DFT results

- CoGa5U (P4/mmm, no. 123): DFT-r2SCAN unsigned on-site spin magnetic moment (U, w/ SOC) 1.99 μB, unsigned on-site spin magnetic moment (Co, w/ SOC) 0.70 μB
- Rb2S6U2V (C2/m, no. 12): r2SCAN+rVV10 unsigned on-site spin magnetic moment (U, w/ SOC) 1.87 μB, unsigned on-site spin magnetic moment (V, w/ SOC) 2.27 μB, net spin moment with SOC 6.77 μB per formula unit
- AgO9Pu2Rb3 (P-3m1, no. 164): r2SCAN+U unsigned on-site spin magnetic moment (Pu, w/ SOC) 1.28 μB
- Am2O6Y (Immm, no. 71): DFT-r2SCAN unsigned on-site spin magnetic moment (Am, w/ SOC) 4.32 μB, unsigned on-site spin magnetic moment (O, w/ SOC) 0.15 μB, net spin moment with SOC 8.69 μB per formula unit
- Ir12Mn3Rh (P4/mmm, no. 123): DFT-r2SCAN unsigned on-site spin magnetic moment (Mn, w/ SOC) 3.40 μB
- AcCrO6Te (P312, no. 149): r2SCAN+U unsigned on-site spin magnetic moment (Cr, w/ SOC) 2.43 μB
- NiPt5Cu4 (P4/mmm): DFT-r2SCAN unsigned on-site spin magnetic moment (Ni, w/ SOC) 1.04 μB, net spin moment with SOC 1.67 μB per formula unit
- AlPb2S6U (P21/c, no. 14): DFT-r2SCAN unsigned on-site spin magnetic moment (U, w/ SOC) 1.08 μB
- Cs3I6U (P42/m, no. 84): r2SCAN+U unsigned on-site spin magnetic moment (U, w/ SOC) 2.75 μB, net spin moment with SOC 2.90 μB per formula unit
- Ba2O6SnV (I4/mmm, no. 139): r2SCAN+U unsigned on-site spin magnetic moment (V, w/ SOC) 0.80 μB
- Br6MgNaNp (P-31c, no. 163): r2SCAN+rVV10 unsigned on-site spin magnetic moment (Np, w/ SOC) 3.63 μB, net spin moment with SOC 3.88 μB per formula unit
- IrO6TeTl (Imma, no. 74): DFT-r2SCAN unsigned on-site spin magnetic moment (Ir, w/ SOC) 0.59 μB
- Bi25FeO39 (R3, no. 146): r2SCAN+U unsigned on-site spin magnetic moment (Fe, w/ SOC) 3.76 μB, net spin moment with SOC 4.99 μB per formula unit
- EuI4Sr (P2/m, no. 10): r2SCAN+rVV10 unsigned on-site spin magnetic moment (Eu, w/ SOC) 6.91 μB, net spin moment with SOC 6.98 μB per formula unit
- Br5KU (C2/c, no. 15): r2SCAN+U unsigned on-site spin magnetic moment (U, w/ SOC) 1.82 μB
- CuTiTeO6 (C2/c): DFT-r2SCAN unsigned on-site spin magnetic moment (Cu, w/ SOC) 0.71 μB